Computed values

[HISS] MgIr2 (P63/mmc), (10-10) surface, 13.4 Å film (remark: doubtful: it includes the strain energy of another functional's geometry): surface energy per unit area = 2.04 J m-2
[DFT-r2SCAN] Zr4Ag (I4/m, No. 87), (101) slab, 7.1 Å film (remark: doubtful: it includes the strain energy of another functional's geometry): surface energy per unit area = 1.85 J m-2